Simulation summary

[r2SCAN+rVV10] hydroxylated α-Al2O3(0001), with 15.3 bridging OH per nm², C atom (in a molecule with no bond to the surface; bonded to 2 C; one of 2 alike) of intact adsorbed 3-hexyne, coverage 0.73 per nm²: shortest bond length C-C = 1.21 Å, longest bond length C-C = 1.45 Å, height above the adsorbate-free surface's top heavy atom = 3.0 Å